DFT results

Bi-doped rutile TiO2 with 1 Bi replacing Ti and 1 interstitial H per 16 formula units, lowest arrangement found, stress-free, space group P1 by r²SCAN+rVV10 (remark: not checked against measurements; the rutile cell can't hold a distortion that may lower it) => effective coordination number (ECN) of bismuth 6, largest Bi displacement magnitude u_max from ideal positions 0.09 Å, largest O displacement magnitude u_max from ideal positions 0.39 Å, average H bond length 0.979 Å, minimum first-shell bond length R_min of H 0.979 Å, effective coordination number (ECN) of hydrogen 1